unsupported (011) nanosheet comprising 8 cationic layers of orthorhombic Pca21-ZrO2, polar axis [001], 3 added O (peroxo) per side per 38 Å² cell by r2SCAN+rVV10 (remark: not checked against measurements) => mean QTAIM charge of the cations in cation plane 1 from the surface at the positive end of the polarization 2.61 e, mean QTAIM charge of the cations in cation plane 2 from the surface at the positive end of the polarization 2.67 e, mean QTAIM charge of the cations in cation plane 3 from the surface at the positive end of the polarization 2.68 e, mean QTAIM charge of the cations in cation plane 4 from the surface at the positive end of the polarization 2.68 e, mean QTAIM charge of the cations in cation plane 5 from the surface at the positive end of the polarization 2.68 e, mean QTAIM charge of the cations in cation plane 6 from the surface at the positive end of the polarization 2.68 e